Calculated properties

| compound | case | theory | remark | XPS chemical shift of Al 2p3/2 from the substrate component [eV] |
|---|---|---|---|---|
| AlN(0001) with 75% F coverage relative to the top-layer Al sites | surface Al atom (bonded to F and 3 N; 1.7 Å below the adsorbate-free surface's top heavy atom) beside reacted SiMe3Cl (split into C3H9Si (on F) and Cl (on Al)), coverage 1.00 per nm² | PBEsol ΔSCF on r2SCAN+rVV10 geometries | its lab check passed, but had no case like this; the slab has an unscreened polarization field; the slab's own field lowers the top's lines by roughly 0.55 eV against the substrate's; other products may be lower | -0.40 |